Calculated properties

crystal; system; theory; remark; O 1s binding energy shift in the initial-state approximation, relative to the O mean in the pristine film [eV]; initial-state chemical shift of the O 1s XPS binding energy from the same atom's defect-free value [eV]
amorphous Ga-Zn-O with Ga:Zn = 1:1; "O atom (bonded to 3 Ga and 1 Zn; 2.93 Å from the defect) at an O vacancy holding one H (charge +1; as H on metal; the missing O was bonded to 2 Ga and 1 Zn; nearest metals Ga at 1.8 Å, Ga at 2.7 Å, Zn at 3.0 Å, Zn at 3.5 Å and Ga at 3.6 Å)"; r²SCAN; "not checked against measurements; a learned potential made the glass; without the cell's charged background, about 0.2 eV higher per unit of positive charge; with the core hole its sign may differ"; 1.19; -0.06
amorphous InGaZnO4 (cooled at 270 K/ps); "O atom (bonded to 2 In, 1 Ga and 1 Zn; to 2 In and 1 Ga without the defect; 2.91 Å from the defect) at interstitial H (charge +1; as a hydroxyl; nearest metals Zn at 2.6 Å, In at 2.6 Å, In at 2.7 Å, Zn at 2.9 Å and Ga at 3.2 Å)"; r²SCAN; "not checked against measurements; a learned potential made the glass; includes a lasting rearrangement of the glass; without the cell's charged background, about 0.2 eV higher per unit of positive charge; with the core hole its sign may differ"; 0.77; 0.52
amorphous 3:2:1 indium-gallium-zinc oxide; "O atom (bonded to 2 In, 1 Ga and 1 Zn; 3.06 Å from the defect) at an O vacancy holding one H (charge -1; as H on metal; the missing O was bonded to 1 In, 2 Ga and 1 Zn; nearest metals Ga at 1.8 Å, Ga at 2.2 Å, In at 2.5 Å, Ga at 3.0 Å and Zn at 3.2 Å)"; r²SCAN; "not checked against measurements; a learned potential made the glass; it may ionize in a larger cell; metals trap two of the electrons, and in HSE06 such forms are almost never as stable as charge +1; includes a lasting rearrangement of the glass; without the cell's charged background, about 0.2 eV higher per unit of positive charge; with the core hole its sign may differ"; 0.13; -0.28
amorphous Ga-Zn-O with Ga:Zn = 2:1; "O atom (bonded to 2 Ga and 1 Zn; 3.56 Å from the defect) at an O vacancy (charge +2; the missing O was bonded to 2 Ga and 2 Zn; nearest metals Ga at 2.1 Å, Zn at 2.2 Å, Ga at 2.4 Å, Ga at 3.5 Å and Zn at 3.5 Å)"; r²SCAN; "not checked against measurements; a learned potential made the glass; includes a lasting rearrangement of the glass; without the cell's charged background, about 0.2 eV higher per unit of positive charge; with the core hole its sign may differ"; 0.63; -0.17
amorphous 1:2:1 indium-gallium-zinc oxide; "O atom (bonded to 1 In, 2 Ga and 1 Zn; 3.03 Å from the defect) at interstitial H (charge +1; as a hydroxyl; nearest metals Zn at 2.4 Å, Ga at 2.4 Å, In at 2.6 Å, In at 2.6 Å and In at 2.7 Å)"; r²SCAN; "not checked against measurements; a learned potential made the glass; without the cell's charged background, about 0.2 eV higher per unit of positive charge; with the core hole its sign may differ"; 0.90; 0.29
amorphous In-Zn-O with In:Zn = 1:5; "O atom (bonded to 2 In and 2 Zn; 3.39 Å from the defect) at an O vacancy (charge +2; the missing O was bonded to 2 In and 2 Zn; nearest metals In at 2.4 Å, In at 2.5 Å, Zn at 2.6 Å, Zn at 2.6 Å and Zn at 3.4 Å)"; r²SCAN; "not checked against measurements; a learned potential made the glass; without the cell's charged background, about 0.2 eV higher per unit of positive charge; with the core hole its sign may differ"; 0.24; 0.08
amorphous In-Ga-O with In:Ga = 1:1; "O atom (neighbours In at 2.05 Å (which has 4 O), In at 2.28 Å (6 O), In at 2.29 Å (6 O), In at 2.56 Å (7 O); 3.61 Å from the defect) at an O vacancy holding two H (charge 0; as two H on metals; the missing O was bonded to 3 In and 1 Ga; nearest metals In at 1.9 Å, In at 2.1 Å, Ga at 2.4 Å, In at 2.5 Å and In at 3.9 Å)"; r²SCAN; "not checked against measurements; a learned potential made the glass; with the core hole its sign may differ"; 0.00; 0.43
amorphous Ga-Zn-O with Ga:Zn = 1:2; "O atom (bonded to 1 Ga and 3 Zn; to 1 Ga and 2 Zn without the defect; 3.33 Å from the defect) at an O vacancy holding one H (charge -1; as H on metal; the missing O was bonded to 1 Ga and 2 Zn; nearest metals Zn at 1.5 Å, Ga at 1.6 Å, Zn at 1.9 Å, Ga at 3.2 Å and Zn at 3.2 Å)"; r²SCAN; "not checked against measurements; a learned potential made the glass; metals trap two of the electrons, and in HSE06 such forms are almost never as stable as charge +1; without the cell's charged background, about 0.2 eV higher per unit of positive charge; with the core hole its sign may differ"; -0.10; -0.31